Calculated properties

Task: estimate the DFT-r2SCAN result for tetragonal MoW3O12 in I4mm (external pressure of 3 GPa) (remark: doubtful).
Answer: electron effective mass 0.27 electron masses